Simulation summary

Compound; Space group; System; Method; Result
POF; P21, monoclinic; +3.6% [001] uniaxial strain, lateral dimensions fixed; r2SCAN+D3(BJ); electron effective mass m* 2.02 m_0
NiCoPd3Al; P-6m2, hexagonal; in the NiAuPd3Al lattice; PBEsol; theoretical band gap E_g 0.00 eV
In7N2PAs4; Imm2, orthorhombic; under an applied pressure of 4.5 GPa; r2SCAN; atomic volume 22.5 Å3/atom
PtNb2S6; C2/m; +2.4% biaxial strain in the (001) plane; r2SCAN+D3(BJ); atomic volume 20.0 Å3/atom
Fe2CoPt; P-6m2, hexagonal; -; EAM (force field); "elastic constant C44 37.80 GPa; polycrystalline Poisson's ratio ν (Hill average) 0.388; polycrystalline longitudinal sound velocity 4.159 km s⁻¹; isotropic aggregate V_S 1.779 km s⁻¹; Debye temperature derived from elastic moduli 261.4 K"
Ti3Cu4; I4/mmm, tetragonal; -; SOGGA; net magnetic moment μ 0.05 μB per atom
CdCuMg2O4; Pmm2, orthorhombic; -; HSE06; net magnetic moment μ 0.12 μB per atom
CuWO3F2; P21/m, monoclinic; under an applied pressure of 8 GPa; HSE06; highest spin moment of any atom 0.805 μ_B